First-principles data

Within ωB97M-V/SMD//B3LYP-D4 with no outer waters, aqueous-phase [Zn(H3SiO4)(H2O)5]+ (octahedral, singlet, ligand bound by 1 O, protonated at O ×3; ligand, in any protonation state: silicate) is found to have a Zn–O(ligand) WBI of 0.17, a WBI_min(Zn–OH2) of 0.10 and a maximum zinc–water bond order (Wiberg) of 0.11.